Calculated properties

Within WC, a nanosheet of SbI3 is found to have an IP of 6.29 eV.
Within SCAN, neutral S on the Se site in a sheet of ordered GeS0.5Se0.5 (32-site supercell) is found to have an IP of 4.92 eV.
Within DFT-PBEsol, hexagonal MoN (space group P6_3/mmc) ((0001) biaxial strain, ε_∥ = -0.8%) is found to have a density of states within about 0.4 eV of the Fermi energy of 0.405 states/eV per atom.
The (111) surface of Cs2SnCl6 (space group Fm-3m) (5.8 Å film) was studied in DFT (LDA), where its nearest-neighbor distance averaged over all atoms equals 2.659 Å, its distance between the top and bottom atomic planes of the slab equals 2.786 Å and its minimum distance between any two atoms equals 2.433 Å.
Within DFT-PBEsol, tetragonal Mg2CdZnO4 (space group P4/mmm) is found to have a unit-cell parameter a of 4.395 Å, a lattice parameter c of 4.395 Å, a crystallographic density D_x of 5.681 g cm⁻³, a nearest-neighbor distance averaged over all atoms of 2.197 Å and a mean nearest-neighbour (NN) distance of magnesium for a coordination number of 6 of 2.197 Å.
Within DFT-r2SCAN, a substitutional Pb impurity at the In site in zinc-blende InP (space group F-43m) (sublattice concentration 1/27) (remark: doubtful) is found to have a total spin magnetic moment of the cell of 0.447 μ_B and a maximum local spin moment of 0.044 μ_B.
Within DFT-PBE, trigonal CaAl2Si2 (space group P-3m1) is found to have an enthalpy of formation of -0.31 eV/atom.
In the lab, SnS2 (P-3m1) shows an ionisation energy of 6.44 eV (single crystal, 300 K, slight surface contamination, possible band bending, XPS). Within DFT (LDA), a nanosheet of 1T-SnS2 (1-layer) is found to have an IP of 6.88 eV.
Within PBE+D3, rhombohedral Sb2SSeTe (space group R3m) is found to have a theoretical largest gap near E_F of 0.529 eV and a theoretical E_LUMO − E_HOMO of 0.529 eV.
AgPdAl2 (space group Fm-3m) was studied in AM05, where its density of states within about 0.4 eV of the Fermi energy equals 0.201 states/eV per atom.
Within PBE+D3(BJ), rhombohedral Li4CdP2 (space group R-3m) is found to have an average electron effective mass of 0.54 mₑ.
Within r2SCAN+rVV10, a (100)-oriented film of ordered Sn0.5Si0.5O2 (around 9 Å in thickness, indices relative to the ordered structure's axes) is found to have a CBM depth below vacuum of 5.43 eV.